- Ag2Al2SSe3 (space group C2), Te dopant on a S site, 1 in 4: PET-OMat-S (machine-learned potential) substitution energy 0.97 eV
- pyrite-type SnO2 (space group Pa-3), P dopant on a Sn site, 1 in 8: GGA-PBEsol substitution energy 1.55 eV
- mitrofanovite Pt3Te4, Cd dopant on a Pt site (next to 3 Pt and 3 Te), 1 in 12: optB88-vdW (remark: doubtful: it includes the strain energy of another functional's geometry) substitution energy 0.99 eV
- Sr3HfGe2O9 (space group P-3m1), S dopant on an O site (next to 1 Ge and 1 Hf), 1 in 27: r2SCAN+D3(BJ) substitution energy 4.53 eV
- HfZr5N6 (space group P-6m2), Mo dopant on a Zr site (site 1 of 3), 1 in 20: SG4 (remark: doubtful: it includes the strain energy of another functional's geometry) substitution energy 3.03 eV
- In3GaO6 (space group R-3), Si dopant on a Ga site (site 1 of 2), 1 in 4: r2SCAN-L (remark: doubtful: it includes the strain energy of another functional's geometry) substitution energy -1.08 eV
- La4Ir3Ga (space group Pmm2), Fe dopant on an Ir site (site 2 of 3), 1 in 12: r²SCAN substitution energy 1.85 eV
- Ti2GaC MAX phase (space group P63/mmc), Bi substituting for Ti, 1 in 16: GGA-PBEsol substitution energy 5.16 eV
- In3AlP2Sb2 (space group Pm), Se substituting for P (next to 1 Al and 3 In), 1 in 8: r²SCAN substitution energy 0.35 eV
- RhCuAl2 (space group Fm-3m), Si dopant on an Al site, 1 in 16: GGA-PBEsol substitution energy 0.57 eV
- YB6 (space group Pm-3m), Te dopant on a B site, 1 in 24: GGA-PBEsol substitution energy 6.37 eV
- Pt4AuSn (space group P21/m), Ag dopant on a Pt site (next to 1 Au, 10 Pt and 1 Sn), 1 in 16: LDA (remark: doubtful: it includes the strain energy of another functional's geometry) substitution energy 0.03 eV